an optimally tuned hybrid with spin-orbit coupling run on Ga₂(NH₂)Cl₄ in P1 finished: theoretical band gap Eg = 6.5 eV
HSE06 hybrid DFT run on gallium(III) chloride in C2/m finished: theoretical band gap Eg = 5.4 eV
HSE06 hybrid DFT run on In₃AsTe₃ in Amm2 finished: theoretical band gap Eg = 0.2 eV
HSE06 hybrid DFT run on lithium hexafluorotantalate in R3̄ finished: theoretical band gap Eg = 8.7 eV
HSE06 hybrid DFT run on Ba₂PbO₃ in Immm finished: theoretical band gap Eg = 3.0 eV
r2SCAN meta-GGA run on Mg3Ru2 in P4132 finished: theoretical band gap Eg = 0.0 eV
r2SCAN meta-GGA run on CaRu₂As₂ in I4/mmm finished: theoretical band gap Eg = 0.0 eV
HSE06 hybrid DFT run on Cs₂Sr(TeO₃)₂ in R3̄m finished: theoretical band gap Eg = 4.8 eV